First-principles data

| formula | space group | system | theory | result |
|---|---|---|---|---|
| GeNO2 | Pm, monoclinic | neutral O-site vacancy (V_O) (site 3 of 4), relative to the pure elements, supercell of 32 atoms | r²SCAN+D3(BJ) | defect formation enthalpy ΔHf 3.8 eV |
| HgZn2Te3 | P3m1 | - | HSE06@PBE | calculated energy band gap 1.0 eV |